Na5Ru19P12 (P-62m) by r2SCAN meta-GGA (remark: the magnetic order is undecided) -> max. atomic moment 0.26 μB, net magnetization 0.04 T, absolute spin polarisation at the Fermi level 11 %, energetic preference for ferromagnetism over the lowest-lying alternative ordering 3 meV per magnetic atom
LuRh3B (Pm-3m), (111) surface by r2SCAN meta-GGA -> γ_surf 2.31 J/m²